When monoclinic Hf3 Se4 Te4 Zr1 (Cm) is calculated with PBE, the density of states within about 0.4 eV of the Fermi energy is 0.226 states/eV per atom.